Simulation summary

compound  symmetry  case  method  remark  result
hafnon (HfSiO4)  -  Ge(Hf), charge +1, spin 1/2, about C1 symmetry, nucleus: Hf with 8 O at 2.06 to 2.37 Å, 2.16 Å from the atom with the most spin  PBEsol on HSE06 geometries  -  net spin on the atom (in its Voronoi cell) -0.008 electrons
the reaction TiF4* + H* → TiF3* + HF* on Al-terminated Al3Ti(110) precovered with 17.1 H per nm²  -  1.4 nm² cell  harmonic transition-state theory on optB88-vdW//rev-vdW-DF2  the same calculation in rev-vdW-DF2 missed its lab check on clean surfaces' barriers; the layer rearranges into a higher form than its reference, and a lower one may exist; the search may have missed a lower arrangement of the layer; the barrier may be too low, as DFT didn't follow the whole path; a lower path may have been missed; a lower minimum lies just before the saddle; only an estimate, as no saddle converged; may be too fast, as any rise to the separated fragments isn't counted  log10 of the forward rate constant in s⁻¹ (200 °C, per site at unit coverages) -8.4; log10 of the forward rate constant in s⁻¹ (300 °C, per site at unit coverages) -4.7; log10 of the forward rate constant in s⁻¹ (400 °C, per site at unit coverages) -2.1
hydroxylated α-cristobalite SiO2(101) (single silanols, 4.9 OH/nm²)  -  band of the torsion of OH bonded to Hf (the higher in wavenumber of 2 such; one mode per cell) at the reacting site after the step O-Hf(C5H5)(NMe2)(OH)* + H2O → O-Hf(C5H5)(OH)2* + HNMe2 (earlier: HfCp(NMe2)3 binds at O-H and loses NMe2 as HNMe2, then H2O replaces the grafted group's NMe2 with OH, releasing HNMe2), 1.6 nm² surface cell  GGA-PBEsol  not checked against measurements; the product may have lower forms; less sure, as it couples to atoms that were held  infrared intensity (per cell, field normal to the surface) 33 km/mol
O-vacancy defect in an a-Sn-Zn-O film composition of Sn:Zn = 1:2 (atomic)  -  site-averaged, Fermi level at the conduction band minimum (n-type limit), ½O2 reference  HSE06 (relaxed in HSE06)  a learned potential made the glass; not checked against measurements  formation energy (charge +2) 3.28 eV
RhCl(PF3)2(a) → RhCl(PF3)(a) + PF3(a) on the rhodium (211) surface  -  -  harmonic transition-state theory on r²SCAN+rVV10//rev-vdW-DF2  the same calculation in rev-vdW-DF2 missed its lab check on barriers; a bond is so stretched that an adsorbate may be little more than its pieces; it probably has a faster way to split; no saddle, as the path falls straight to the products; the slab's lower magnetic state isn't used  log10 of the forward rate constant in s⁻¹ (200 °C) 11.2; log10 of the forward rate constant in s⁻¹ (300 °C) 11.5; log10 of the forward rate constant in s⁻¹ (400 °C) 11.7
zinc-blende ZnS  -  H(i)-H(i), charge 0, D2d symmetry, local vibrational mode: the 2nd highest of 4, mainly a rattling of the whole H2 molecule, 2-fold degenerate  RPBE at r²SCAN's lattice  -  harmonic wavenumber (64-site cell, one k-point) 756 cm-1
La-doped polar orthorhombic Hf0.75Zr0.25O2 (Pca2₁) with La on 12.5% of cation sites and charge-compensating vacancies on 3.12% of O sites  -  zero stress, one Hf21Zr7La4O62 SQS supercell, best unconstrained minimum-energy path found for switching 32 f.u.  HSE06 on r²SCAN+rVV10 geometries  not checked against measurements  switching barrier 88.1 meV per formula unit
wurtzite AlN  P63mc  Zn on Al's site next to interstitial H, charge -1, spin 1/2, about Cs symmetry, nucleus: Al with 4 N at 1.87 to 1.90 Å, 4.0 Å from the atom with the most spin  DD-PBE0 on HSE06 geometries  this charge is never the stable one; the isotropic part lacks core polarization  isotropic ²⁷Al hyperfine coupling a 28.0 MHz; axial ²⁷Al hyperfine coupling b (A∥ = a + 2b) 2.42 MHz
interstitial Cu atom in the vicinity of the a-Al2O3/a-InGaZn4O7 interface  -  1.8 Å from interface 1 in a-Al2O3, bonded to 4 O for q = +3 and to 4 O for q = +1  HSE  one site in one model; not converged with the cell's size; this method missed its lab check  effective correlation energy U (charge +2) 1.97 eV
reaction MoHCp(CO)3* → MoH(CO)3* + (Cp)* on Mo(110) precovered with 11.4 O per nm²  -  supercell area of 1.75 nm²  rev-vdW-DF2  this method missed its lab check on clean surfaces' barriers; a bond is so stretched that an adsorbate may be little more than its pieces; it may split as it lands; the layer has a lower arrangement that the search missed; the barrier may be far too high, as the path may not begin at the reactant's lowest pose; the layer rearranges into a higher form than its reference, and a lower one may exist; DFT didn't follow the whole path  activation barrier from the adsorbed reactant 4.21 eV
isolated Pt adatom on Al(111) under 3% biaxial compressive strain  -  -  r²SCAN+rVV10  -  distance to the nearest Al atom (at its lowest site) 2.36 Å; height above the clean surface's outermost atom (at its lowest site) 1.70 Å; Bader charge (at its lowest site) -1.97 e; magnitude of its Hirshfeld spin moment (at its lowest site) 0.00 μB; energy in the hcp hollow less that in the fcc hollow 0.095 eV
Al/Ru-terminated RuAl(110) with adsorbed CCCHCC  -  -  RPBE//rev-vdW-DF2  the same calculation in rev-vdW-DF2 missed its lab check  formation energy (against CH4(g) and H2(g)) 8.37 eV